First-principles data

With r2SCAN, we obtain for a (100) slab of ordered In0.2Ga0.8P (space group I-4m2) (d_slab = 7.8 Å) a surface energy of 0.85 J/m².

With LDA, we obtain for a (010) slab of Ir2MnNi6 (space group P-1) (d_slab = 8.5 Å) (remark: not the ground state; doubtful: it includes the strain energy of another functional's geometry) a surface energy of 3.37 J/m².

Calculations on a (010) slab of AlB2CoMn (space group Amm2) (d_slab = 7.2 Å) with HSEsol (remark: doubtful: it includes the strain energy of another functional's geometry) yield a surface energy of 1.88 J/m².

With r2SCAN, we obtain for the (110) surface of Ta3MoN4 (space group P2/m) (7.5 Å film) a surface energy of 2.38 J/m².

Calculations on a (010) slab of CdPb2S2Se (space group P1) (d_slab = 8.4 Å) with r2SCAN+rVV10 yield a surface energy of 0.40 J/m².

With PBEsol, we obtain for a (010) slab of GeHfSiTi (space group P21/m) (d_slab = 3.7 Å) a surface energy of 1.98 J/m².

Calculations on a (111) slab of L12 Fe3Ni (d_slab = 6.0 Å) with SevenNet-l3i5 (machine-learned potential) yield a surface energy of 1.93 J/m².

Calculations on a (001) slab of halite (table salt) (d_slab = 11.2 Å) with MS2 yield a surface energy of 0.20 J/m². In experiments on the (001) surface of NaCl (Fm-3m), the surface energy is 0.3 J/m² ((001) face, extrapolated to 0 K, cleavage or contact angle).

With EAM (force field), we obtain for a (101) slab of Au4Ti (space group I4/m) (d_slab = 13.5 Å) a surface energy of 1.17 J/m².

Calculations on a (010) slab of AgCuNiSn (space group P21/m) (d_slab = 6.5 Å) with vdW-DF2 (remark: doubtful: it includes the strain energy of another functional's geometry) yield a surface energy of 0.36 J/m².

With HISS+SOC, we obtain for a (010) slab of Au2In2Sn (space group P21/m) (d_slab = 9.4 Å) (remark: doubtful: it includes the strain energy of another functional's geometry) a surface energy of 0.76 J/m².

Calculations on a (110) slab of Cr4Ga (space group I4/m) (d_slab = 9.0 Å) with r2SCAN yield a surface energy of 3.58 J/m².